Computed values

| Formula | System | Theory | Remark | E_B(Hf 4f7/2) (adsorbate-free surface E_vac = 0, calibrated to one experimental line) [eV] |
|---|---|---|---|---|
| hydroxylated m-HfO2(-111) with terminal and bridging OH coverages of 2.3 and 2.3 nm⁻² | surface Hf atom (bonded to 5 O, and to C of the adsorbate; 1.6 Å below the adsorbate-free surface's top heavy atom) beside intact adsorbed C2H2, coverage 0.76 × 10¹⁴ cm⁻² | PBEsol ΔSCF on r²SCAN+rVV10 geometries | its lab check passed, but had no case like this; its calibration, in a metal, may not carry over; a bond of the surface opens; less sure for a transition metal in a compound | 20.77 |